With DFT (PBEsol), we obtain for Cd4AsPAt2 (I-4) a K0 of 35 GPa. With HSE06 hybrid DFT, we obtain for NbNi2Si2 (I4/mmm) a K0 of 212 GPa. Calculations on MoRh3Zn2 (P4/mmm) with DFT (PBEsol) yield a K0 of 226 GPa. Calculations on Au (Fm-3m) with r2SCAN meta-GGA yield a K0 of 155 GPa. In the lab, it shows a bulk modulus of 166 GPa (298 K). With PET-OMat-S (machine-learned potential), we obtain for In4Ga3P3As4 (R3m) a K0 of 56 GPa. Calculations on Ta3NbCr2 (P4/mmm) with SevenNet-0 (machine-learned potential) yield a K0 of 209 GPa. With DFT (PBEsol), we obtain for Hf6W3Pd2Au (Cmmm) a K0 of 173 GPa. With rVV10, we obtain for Y2In2Se5S (Cm) a K0 of 37 GPa.